Simulation summary

- NH2/H-terminated GaN(10-10), with one NH2 per surface Ga and one H per surface N, reaction N-H* + Ga(NMe2)3 → N-Ga(NMe2)2* + HNMe2 (first ligand exchange), surface supercell of 0.99 nm²: rev-vdW-DF2//r²SCAN+rVV10 (remark: r2SCAN+rVV10 missed its lab check on barriers; the path ends above the lowest product, and the step's own rise may be far lower) overall barrier (largest rise from any state to a later one, desorption included) 1.65 eV
- O in-diffusion at Ru(10-15) (stepped surface), initial state: most stable surface site, final state: most stable subsurface site down to 2.15 Å, moving atom: the most weakly adsorbed of 5 O per cell (4.9 nm⁻²), others remain adsorbed: r²SCAN+rVV10 on rescaled rev-vdW-DF2 geometries (remark: not checked against measurements) overall barrier (without zero-point energy) 2.23 eV
- hydroxylated monoclinic ZrO2(001) with 7.5 bridging OH/nm², reaction O-H* + Ta(NMe2)5 → O-Ta(NMe2)4* + HNMe2 (first ligand exchange), surface supercell of 1.07 nm²: ωB97M-V//r²SCAN+rVV10 (remark: r2SCAN+rVV10 missed its lab check on barriers; the path ends above the lowest product, and the step's own rise may be far lower) overall barrier (largest rise from any state to a later one, desorption included) 1.15 eV
- outward diffusion of O at the Si-terminated ZrSi2(021) surface, axes c < a < b, the most weakly bound atom of an adsorbed layer of 9.8 O atoms/nm² (6 per cell), with the others left on the surface, from its most stable site up to 2.58 Å deep to that on the surface: r²SCAN+rVV10 on rescaled rev-vdW-DF2 geometries (remark: not checked against measurements; metastable, as a structure with a displaced host atom lies lower; magnetic, but relaxed without spin) overall barrier (without zero-point energy) 0.38 eV
- Ta(110) + 7.3 F nm⁻² (terrace), etch step *TaOF + *F → TaOF2(g) (the Ta is an adatom, and takes F from the terrace), cell area 1.23 nm²: RPBE//r²SCAN+rVV10 (remark: not checked against measurements; a higher saddle may lie on the way; the open-shell product is less sure) overall barrier (largest rise from any state to a later one, desorption included) 3.15 eV
- tetragonal SrTiO3(001) (clean, TiO2-terminated), etch step *Ti + *OH + HBr(g) → *Ti-Br + H2O(g) (HBr turning OH into H2O, with its Br going to Ti; once the site has reacted with 1 HBr), cell area 1.21 nm²: rev-vdW-DF2//r²SCAN+rVV10 (remark: not checked against measurements; a barrierless path may exist; a higher saddle may lie on the way; the reference surface relaxed to a lower form) overall barrier (largest rise from any state to a later one, desorption included) 0.73 eV
- outward F diffusion at Nb(110), 1.6 F atoms/nm², from the most stable subsurface site within 2.15 Å of the surface to the most stable surface site: RPBE on rescaled rev-vdW-DF2 geometries (remark: not checked against measurements) overall barrier (without zero-point energy) 0.21 eV
- upward diffusion of subsurface nitrogen at the Al/Rh-terminated (110) facet of RhAl, 1.3 N atoms/nm², from the most stable subsurface site within 2.15 Å of the surface to the most stable surface site: BEEF-vdW on rescaled rev-vdW-DF2 geometries (remark: not checked against measurements) overall barrier (without zero-point energy) 0.24 eV
- O migration toward the interior of TiSi at its Si/Ti-terminated (210) facet, axes b < c < a, 1.0 O atoms/nm², from its most stable site on the surface to that up to 2.15 Å deep: rev-vdW-DF2 (remark: not checked against measurements) overall barrier (without zero-point energy) 1.98 eV, zero-point correction to the barrier 0 eV, rate prefactor (300 °C) 4.9e+12 s⁻¹
- outward diffusion of F at the Si-terminated tetragonal WSi2(112) surface, the most weakly bound atom of an adsorbed layer of 4.8 F atoms/nm² (4 per cell), with the others left on the surface, from its most stable site up to 2.15 Å deep to that on the surface: rev-vdW-DF2 (remark: not checked against measurements; a host atom moved far off its site; the saddle leads to a state with another adatom moved) overall barrier (without zero-point energy) 1.00 eV, zero-point correction to the barrier -0.02 eV, rate prefactor (300 °C) 6e+12 s⁻¹
- in-diffusion of C at ferromagnetic Ni(111), C areal density 2.1 nm⁻², initial state: most stable surface site, final state: most stable subsurface site no deeper than 2.15 Å: RPBE on rescaled rev-vdW-DF2 geometries (remark: the same calculation in rev-vdW-DF2 missed its lab check) overall barrier (without zero-point energy) 0.67 eV
- LaF3(0001) slab, ligand transfer F* + HBr → Br* + HF, which hands Br to a top La atom (originally bonded to 9 F), cell area 1.33 nm²: RPBE//r²SCAN+rVV10 (remark: r2SCAN+rVV10 missed its lab check on barriers; a lower path may exist; a more strongly bound state lies off this path) overall barrier (largest rise from any state to a later one, desorption included) 0.19 eV
- hydroxylated monoclinic HfO2(-111) with 2.3 terminal and 2.3 bridging OH/nm², reaction O-H* + SiMe3(OMe) → O-SiMe3* + MeOH (first ligand exchange), surface supercell of 1.31 nm²: r²SCAN+rVV10 (remark: this method missed its lab check on barriers; the barrier may be largely the molecule's release from another site; the path ends above the lowest product, and the step's own rise may be far lower; the saddle covers only part of the step) overall barrier (largest rise from any state to a later one, desorption included) 1.36 eV
- β-Ga2O3(010) covered by 5.8 terminal OH and 5.8 bridging OH groups per nm², etch step *Ga + *OH + HF(g) + H2O(g) → *Ga-F + H2O(g) + H2O(g) (HF turning OH into H2O, with H2O as the proton's relay), in-plane cell area of 1.37 nm²: r²SCAN+rVV10 (remark: not checked against measurements; a barrierless path may exist; a better way to the gas may need less; a higher saddle may lie on the way; the saddle covers only a later part of the step) overall barrier (largest rise from any state to a later one, desorption included) 2.11 eV
- inward diffusion of H at the Si/Ti-terminated C54-TiSi2(131) surface, axes a < b < c, the most weakly bound atom of an adsorbed layer of 9.5 H atoms/nm² (7 per cell), with the others left on the surface, from its most stable site up to 2.15 Å deep to that 2.15 to 4.3 Å deep: r²SCAN+rVV10 on rescaled rev-vdW-DF2 geometries (remark: not checked against measurements) overall barrier (without zero-point energy) 0.53 eV
- (100)-oriented β-ZrF4 surface, ligand transfer F* + Al(CH3)2(OCH3) → OCH3* + AlF(CH3)2, which hands OCH3 to a top Zr atom (originally bonded to 6 F), cell area 1.54 nm²: RPBE//r²SCAN+rVV10 (remark: r2SCAN+rVV10 missed its lab check on barriers; a higher saddle may lie on the way; a lower path may exist; a more strongly bound state lies off this path) overall barrier (largest rise from any state to a later one, desorption included) 0.60 eV
- ScF3(100) surface at its five-coordinated site, ligand transfer F* + HI → I* + HF, which hands I to a top Sc atom (originally bonded to 5 F), cell area 1.62 nm²: RPBE//r²SCAN+rVV10 (remark: r2SCAN+rVV10 missed its lab check on barriers; a barrierless path may exist; a higher saddle may lie on the way; a more strongly bound state lies off this path; the saddle covers only a later part of the step; the saddle may be that of another motion) overall barrier (largest rise from any state to a later one, desorption included) 0.70 eV
- N diffusion away from the bulk at the Sc-terminated ScSi(010) surface, with c < a < b, 1.7 nitrogen atoms per square nanometre, from its most favourable site no deeper than 2.15 Å to its most favourable site on the surface: rev-vdW-DF2 (remark: not checked against measurements) overall barrier (without zero-point energy) 1.22 eV, zero-point correction to the barrier -0.02 eV, rate prefactor (300 °C) 6.9e+12 s⁻¹
- inward diffusion of N at the stepped Mo(321) surface, the most weakly bound atom of an adsorbed layer of 10.8 N atoms/nm² (6 per cell), with the others left on the surface, from its most stable site on the surface to that up to 2.15 Å deep: RPBE on rescaled rev-vdW-DF2 geometries (remark: not checked against measurements; a whole plane shifted sideways, so it may depend on the slab's size) overall barrier (without zero-point energy) 2.00 eV
- α-cristobalite SiO2(101) with 4.9 single silanols per nm², reaction O-H* + Cu(hfac)2 → O-Cu(hfac)* + Hhfac (first ligand exchange), 1.63 nm² cell: ωB97M-V//r²SCAN+rVV10 (remark: r2SCAN+rVV10 missed its lab check on barriers; the saddle may be that of another motion) overall barrier (largest rise from any state to a later one, desorption included) 1.70 eV
- hydroxylated In2O3 (bixbyite) (111), 3.4 bridging OH/nm^2, reaction O-H* + InEt2(hmds) → O-InEt2* + SiMe3(NHSiMe3) (first ligand exchange; hmds = bis(trimethylsilyl)amido), surface supercell of 1.78 nm²: rev-vdW-DF2//r²SCAN+rVV10 (remark: r2SCAN+rVV10 missed its lab check on barriers; the path ends above the lowest product, and the step's own rise may be far lower) overall barrier (largest rise from any state to a later one, desorption included) 1.48 eV
- inward diffusion of O at the Al-terminated RuAl(100) surface, the most weakly bound atom of an adsorbed layer of 5.6 O atoms/nm² (4 per cell), with the others left on the surface, from its most stable site on the surface to that up to 2.15 Å deep: RPBE on rescaled rev-vdW-DF2 geometries (remark: not checked against measurements; the saddle leads to a state with another adatom moved) overall barrier (without zero-point energy) 3.19 eV
- fluorinated wurtzite ZnO(10-10), with 11.9 F per nm², ligand transfer F* + HfCl4 → Cl* + HfFCl3, which hands Cl to a top Zn atom (originally bonded to 4 F and 1 O), 1.34 nm² cell: r²SCAN+rVV10 (remark: this method missed its lab check on barriers; a higher saddle may lie on the way; a more strongly bound state lies off this path; the saddle may be that of another motion; the surface is metastable, as it has a lower form) overall barrier (largest rise from any state to a later one, desorption included) 1.60 eV
- inward diffusion of N at the Rh(100) surface, the most weakly bound atom of an adsorbed layer of 10.4 N atoms/nm² (6 per cell), with the others left on the surface, from its most stable site up to 2.15 Å deep to that 2.15 to 4.3 Å deep: BEEF-vdW on rescaled rev-vdW-DF2 geometries (remark: not checked against measurements; a whole plane shifted sideways, so it may depend on the slab's size; metastable, as a structure with one of the layer's atoms under the surface lies lower) overall barrier (without zero-point energy) 0.77 eV
- fluorinated α-Al2O3(0001), with 15.3 F per nm², ligand transfer F* + B(CH3)3 → CH3* + BF(CH3)2, which hands CH3 to a top Al atom (originally bonded to 3 O and 3 F), 1.37 nm² cell: ωB97M-V//r²SCAN+rVV10 (remark: r2SCAN+rVV10 missed its lab check on barriers; a surface atom is also pulled from its site; the product has a lower form) overall barrier (largest rise from any state to a later one, desorption included) 2.89 eV
- α-AlF3 (01-12) surface with one additional AlF3 unit on it, ligand transfer F* + CCl4 → Cl* + CFCl3, which hands Cl to the added Al atom (originally bonded to 5 F), cell area 1.92 nm²: rev-vdW-DF2//r²SCAN+rVV10 (remark: r2SCAN+rVV10 missed its lab check on barriers; a higher saddle may lie on the way; includes a rearrangement after desorption; the barrier may be largely the molecule's release from another site; the products lie above the transition state) overall barrier (largest rise from any state to a later one, desorption included) 1.25 eV
- HfF4(100) slab, ligand transfer F* + SiCl2(CH3)2 → Cl* + SiFCl(CH3)2, which hands Cl to a top Hf atom (originally bonded to 6 F), cell area 1.52 nm²: rev-vdW-DF2//r²SCAN+rVV10 (remark: r2SCAN+rVV10 missed its lab check on barriers; a more strongly bound state lies off this path) overall barrier (largest rise from any state to a later one, desorption included) 0.96 eV
- outward diffusion of H at the Si/Ti-terminated Ti5Si3(0001) surface, 2.1 H atoms/nm², from its most stable site up to 2.15 Å deep to that on the surface: rev-vdW-DF2 (remark: not checked against measurements) overall barrier (without zero-point energy) 0.03 eV, zero-point correction to the barrier 0 eV, rate prefactor (300 °C) 7.8e+12 s⁻¹
- C in-diffusion at the Al-terminated (110) surface of γ-TiAl, indices of the four-atom cell, 1.5 C atoms/nm², from its most stable site up to 2.15 Å deep to that 2.15 to 5 Å deep: r²SCAN+rVV10 on rescaled rev-vdW-DF2 geometries (remark: not checked against measurements; the slab may have a lower magnetic state; a whole plane shifted sideways, so it may depend on the slab's size) overall barrier (without zero-point energy) 2.69 eV
- inward transport of atomic carbon at the NiAl (100) facet terminated by aluminum, C areal density 1.5 nm⁻², initial state: most stable surface site, final state: most stable subsurface site no deeper than 2.15 Å: RPBE on rescaled rev-vdW-DF2 geometries (remark: not checked against measurements; the saddle leads to a state with a displaced host atom) overall barrier (without zero-point energy) 2.14 eV
- S migration at Cu(100) (toward the bulk), areal density 1.7 S nm⁻², inward hop from the lowest-energy on-surface site to the lowest-energy site between 2.15 and 4.3 Å deep: BEEF-vdW on rescaled rev-vdW-DF2 geometries (remark: not checked against measurements; the saddle leads to a state with a displaced host atom) overall barrier (without zero-point energy) 3.90 eV
- inward diffusion of H at the ferromagnetic Co(0001) surface, the most weakly bound atom of an adsorbed layer of 14.7 H atoms/nm² (7 per cell), with the others left on the surface, from its most stable site up to 2.15 Å deep to that 2.15 to 4.3 Å deep: rev-vdW-DF2 (remark: not checked against measurements) overall barrier (without zero-point energy) 0.56 eV, zero-point correction to the barrier 0.02 eV, rate prefactor (300 °C) 9.3e+12 s⁻¹